Simulation summary

## short-circuited metal-insulator-metal stack (metal: Cr(110), insulator: wurtzite AlN(0001)), 8 cation planes thick, bcc Cr strained to fit the film, abrupt single-domain model, at the interface that the polarization points toward
r²SCAN+rVV10 results
remark: not checked against measurements
areal density of contacts between aluminum in the film and chromium in the electrode: 26.0 per nm²
shortest distance from a film aluminum atom to an electrode chromium atom: 2.63 Å
avg. contact length, film Al to electrode Cr: 2.83 Å